DFT results

formula  space group  functional  bulk modulus [GPa]
Er<sub>2</sub>S<sub>3</sub>  Pnma  r²SCAN  88